formula; space group; system; functional; remark; calculated band gap [eV]
Fe2PtNi5; Cmmm; -; WC; -; 0.00
Au2CoSn; F-43m; -; HISS; -; 0.00
Ti₆C₅S; C2/m; -; OFR2; -; 0.00
AgPt₅; P4/mmm; -0.8% biaxial strain in the (100) plane; hybrid DFT (HSE06); -; 0.00
NbSeS; Pm; -; PBEsol+DMFT; -; 0.00
Cs2Ba2PAs; P4mm; -; PBEsol+D3(BJ); -; 0.95
Ge₂Bi₂Se₅; -; two-dimensional (2D) nanosheet, +1% biaxial strain in its plane; hybrid DFT (HSE06); doubtful: the cell may not be fully relaxed; 1.00
C₆H₁₆Cu₂N₂O₁₂; P1̄; -; HSE06+D3(BJ); -; 0.74
C₆H₁₈N₈O₆S₂; P1̄; -; HSEsol; -; 4.25
MnGe₄Te₅; I4; -; DFT (r2SCAN); not the ground state; 0.00
SmAg2Ge2; I4/mmm; +2% biaxial strain in the (001) plane; DFT-PBEsol; -; 0.00
In₂AlN₂P; P3m1; +2.25% shear strain between [11-20] and [1-100]; hybrid DFT (HSE06); -; 0.00